{"compound": "Zn₂SiGeSb₄", "space_group": "I-4", "method": "vdW-DF-cx+U", "remark": "doubtful: it includes the strain energy of another functional's geometry", "formation energy referenced to the I-42d phases of ZnGeSb₂ and ZnSiSb₂ [meV/atom]": 0.145}